Crystal, Symmetry, Theory, Remark, ΔEf [eV/atom], lab value
In6GaSb7, R3m, PET-OMAD-S (machine-learned potential), -, -0.07, -
orthorhombic Pb2Cd2SeTe3, Pmmm, PET-OMat-S (machine-learned potential), -, -0.36, -
tetragonal Fe2PtNi5, P4/mmm, PET-OMat-S (machine-learned potential), -, -0.12, -
Ca2HfMnO6, Fm-3m, PBE+U, -, -3.10, -
rhombohedral Ru4GeC3, R3m, GGA-PBE, -, 0.47, -
trigonal InGa2Sb3, P3m1, GGA-PBEsol, -, -0.09, -
orthorhombic TaSi5Ge6, Pmm2, GGA-PBE, doubtful: it includes the strain energy of another functional's geometry, 0.28, -
cubic Ba2ZrTiO6, Fm-3m, GGA-PBEsol, -, -3.31, -
trigonal GaSc2N3, P3m1, GGA-PBEsol, doubtful: it includes the strain energy of another functional's geometry, -1.31, -
In3GaNSb3, Amm2, r²SCAN, -, -0.02, -
CuAu-type NiPt, -, LAK, doubtful: it includes the strain energy of another functional's geometry, -0.20, "Pt0.5Ni0.5 (alloy, Fm-3m): formation enthalpy -9.264 kJ/mol, or -0.09601 eV/atom (298 K, solid solution, from solid Pt and Ni)"
tetragonal Pb2RuSnO6, P4/mmm, SCAN, doubtful: it includes the strain energy of another functional's geometry, -1.32, -